DFT results

iron, (111) film, about 12 Å thick, with V for the outermost Fe by PBEsol (remark: doubtful) → calculated E$_{g}$ 0.00 eV
ordered Mo$_{0.75}$W$_{0.25}$O$_{2}$ (P-6m2) by PBE+D3(BJ) → calculated E$_{g}$ 0.51 eV